Calculated properties

At the r²SCAN+rVV10 level, initially bare rutile GeO2(110), after adsorbing 0.9 HCl per nm² (1.07 nm² cell) (remark: from a provisional projection; sensitive to the slab's thickness) shows a mean ICOHP of the intact O–Ge back bonds before modification, for surface O bonded to 1 H of the added atoms of -7.64 eV and a final-state average ICOHP of the unbroken back bonds to Ge of surface O atoms having 1 added H neighbours of -5.20 eV.